DFT results

Ta4N5 [#87], diffusion of interstitial hydrogen, H at the maximum of the energy profile for [001] diffusion, neighboring 1 N; r²SCAN; Bader charge of H: -0.03 e; Bader volume of H: 2.5 Å³
gas-phase dissociative ionization e⁻ + GaMe2(iPr-amd) → GaMe(iPr-amd) + CH3⁺ + 2 e⁻, iPr-amd: N,N'-diisopropylacetamidinato; r²SCAN-D4//ωB97X-D3(BJ) (remark: not checked against measurements); thermochemical threshold energy at 0 K: 13.22 eV
near-interface As vacancy at Al2O3 on As-terminated In0.5Ga0.5As(001), interface 1, upper (001) surface of In0.5Ga0.5As, As-terminated, adjoining Al2O3: site 6.8 Å within In0.5Ga0.5As, bonded to 2 Ga + 2 In; r²SCAN (remark: one site in one model; one charge is only metastable; the defect moves or rebonds away from this site; not converged with the cell's size; the same calculation in HSE06 missed its lab check); transition level above valence band of In0.5Ga0.5As (-1/-3): 0.65 eV
cadmium selenide [#186], decohesion between adjacent (10-10) planes, wurtzite-type, cleavage plane between layers spaced 2.50 Å apart, exposing cadmium and selenium on each face; r²SCAN (remark: not checked against measurements); relaxed work of separation (both faces together, in the 1×1 cell): 0.656 J/m²; rigid work of separation (both faces together, unrelaxed): 1.176 J/m²; peak traction (in rigid separation): 8.24 GPa; opening at the peak traction: 0.51 Å; rigid work of separation per broken bond: 1.13 eV
ordered Hf0.5Zr0.5O2 [#7], magnesium replacing hafnium complexed with nitrogen replacing oxygen, polar orthorhombic phase, alternating Hf and Zr (001) planes, -1 charge state, 3-fold coordinated O site, C1 symmetry; PBEsol at r²SCAN's lattice; bond length N-O (at the defect): 1.491 Å
gas-phase adduct of Sc(NH2)Cl2 with NH3 preceding protonolysis to Sc(NH2)2Cl and HCl, 2S+1 = 1; ωB97X-D3(BJ); entropy at 298 K and 1 bar relative to the separated reactants: -128.1 J/(mol K); total Hirshfeld charge on the first reactant's atoms: -0.29 e
amorphous In-Ga-Zn oxide (In:Ga:Zn = 5:1:3), In atom (with a share of the trapped electrons; neighbours O at 2.17, 2.20, 2.34, 2.41 and 2.56 Å; nearest metal In at 3.03 Å; 1.94 Å from the defect) at an O vacancy (charge 0; the missing O was bonded to 2 In, 1 Ga and 1 Zn; nearest metals In at 1.7 Å, In at 1.9 Å, Zn at 2.6 Å, Ga at 3.2 Å and Ga at 3.3 Å); r²SCAN (remark: such values missed their lab check, which had only other elements; a learned potential made the glass); quadrupole coupling C_Q of ¹¹⁵In: -190 MHz; field-gradient asymmetry η: 0.67
baddeleyite-type hafnium oxide, tungsten replacing hafnium complexed with an interstitial hydrogen atom, charge 0, spin 1/2, about C1 symmetry, nucleus: Hf with 7 O at 2.06 to 2.25 Å, 3.5 Å from the atom with the most spin; DD-PBE0 on HSE06 geometries (remark: hardly checked against measurements for such a metal; the isotropic part lacks core polarization); isotropic ¹⁷⁷Hf hyperfine coupling a: 8.86 MHz; axial ¹⁷⁷Hf hyperfine coupling b (A∥ = a + 2b): -0.25 MHz